Relaxed structures from a DFT study of the gas-phase ligand exchange RuF5 + SiCl4 → RuClF4 + SiCl3F

They can include metastable forms and fragments. Learned potentials proposed many of the starting structures.

The products' complex (4 Cl, 5 F, 1 Ru and 1 Si atoms, quartet), relaxed in ωB97X-D3(BJ):
11
pbc="F F F"
Ru -0.544 -1.429 -0.116
F -1.638 -0.14 0.62
F 0.8 -2.411 -0.879
F -1.082 -0.89 -1.786
F 0.233 -1.665 1.53
F 0.922 0.326 -0.287
Cl 2.59 2.684 -0.398
Si 0.821 1.9 0.116
Cl 0.515 1.987 2.085
Cl -1.943 -3.049 0.06
Cl -0.675 2.687 -0.944

The reactants' complex (4 Cl, 5 F, 1 Ru and 1 Si atoms, quartet), relaxed in ωB97X-D3(BJ):
11
pbc="F F F"
Ru -0.239 -1.201 -1.014
F 0.923 -0.291 -2.104
F -1.451 -1.894 0.175
F 1.028 -1.173 0.325
F 0.261 -2.812 -1.626
F -1.573 -0.984 -2.252
Cl 0.046 0.391 2.875
Si 0.277 1.659 1.354
Cl -0.995 1.066 -0.208
Cl 2.14 1.756 0.653
Cl -0.416 3.484 1.823
